Simulation summary

Task: estimate the r²SCAN+rVV10 result for Cr3VSe3S3 (P1, #1) (remark: not the ground state).
Answer: formation energy -1.04 eV/atom

Q: What does DFT-LDA give for rutile SnO2 (P42/mnm)?
A: The mean electron effective mass is 0.21 m_e.
In the lab, SnO2 (P42/mnm) shows an electron mass of 0.3 m_e (density-of-states).

Q: What does CHGNet 0.3.0 (machine-learned potential) give for GaRu2Mn (R-3m, #166)?
A: The volume is 13.5 Å³/atom.

Q: What does B3LYP give for CdNaKO2 (C2/m, #12) (in the unit cell of RbNaCdO2)?
A: The lowest optical phonon at the zone centre (negative if imaginary) is 37.69 cm⁻¹.

Task: estimate the r2SCAN meta-GGA result for monoclinic scandium(III) oxide (+0.75% axial strain in the [001] direction).
Answer: lowest optical phonon at the zone centre (negative if imaginary) 118.7 cm⁻¹, mean electronic relative permittivity 4.630 and long-wavelength refractive index (mean over directions) 2.152
Measurements on unstrained Sc2O3 (Ia-3) find an electronic permittivity of 4 (square of refractive index). Measurements on unstrained Sc2O3 (cubic, Ia-3) find a refractive index of 1.964.

Task: estimate the DFT (PBEsol) result for BiCaKI6 (P312, #149) ((0001) in-plane biaxial strain of +1.6%, no out-of-plane cell relaxation).
Answer: calculated band gap 2.82 eV

Q: What does r2SCAN meta-GGA give for Ti3S3Se2Te (R3, #146) (pressure: 2 GPa)?
A: The density of states within about 0.2 eV of the Fermi level is 0.260 states/eV per atom.

Q: What does DFT (PBEsol) give for GaNaGe (P63/mmc, #194)?
A: The lowest optical phonon at the zone centre (negative if imaginary) is -30.21 cm⁻¹.

Q: What does mBJ give for ZnAgAsO4 (I-4, #82) (remark: doubtful)?
A: The hole mass (harmonic mean over directions) is 3.362 m_e.

Task: estimate the r²SCAN0 result for BeZnTe2 (Pmn21) (+1.2% uniaxial strain along [001]).
Answer: calculated smallest direct gap 3.588 eV

Task: estimate the WC result for Ti5Ag3 (P-4m2).
Answer: calculated band gap 0.00 eV

Task: estimate the HSE06 hybrid DFT result for Ga3CuSr2 (P-6m2, #187) (remark: doubtful: it includes the strain energy of another functional's geometry).
Answer: formation energy -0.37 eV/atom